[r2SCAN meta-GGA] MoWN2 (space group #44): volume = 10 Å³/atom
[MACE-MPA-0 (machine-learned potential)] Ga2Ag2SeS3 (space group #1): volume = 23 Å³/atom